With r²SCAN, we obtain for an O atom (neighbours Ga at 1.86 Å (which has 4 O), Ga at 1.87 Å (4 O), Zn at 1.98 Å (4 O); 2.4 Å from the defect) at an O vacancy (charge +2; the missing O was bonded to 2 Ga and 1 Zn; nearest metals Zn at 1.7 Å, Ga at 2.2 Å, Ga at 2.6 Å, Ga at 3.1 Å and Zn at 3.1 Å) in amorphous Ga-Zn oxide (Ga:Zn = 2:1) (remark: not checked against measurements; a learned potential made the glass; includes a lasting rearrangement of the glass; without the cell's charged background, about 0.2 eV higher per unit of positive charge; with the core hole its sign may differ) an initial-state ΔBE(O 1s) vs. the O mean in the defect-free film of 0.67 eV and an initial-state O 1s core-level binding energy shift relative to the same atom in the defect-free structure of 0.91 eV.